Sc2In [P63/mmc], (11-20) surface, 5.1 Å film by GGA-PBE → specific surface energy 1.10 J m-2